Task: estimate the LDA result for MgSrCu2 [#194].
Answer: heat of formation -0.1 eV/atom

Q: What does r²SCAN+D3(BJ) give for Al6WO12 [R-3]?
A: The heat of formation is -3.0 eV/atom.

Task: estimate the PBEsol result for Ga2AlPN2 [P3m1].
Answer: heat of formation -0.4 eV/atom

Task: estimate the PBEsol result for Sc4PN3 [#221].
Answer: heat of formation -1.6 eV/atom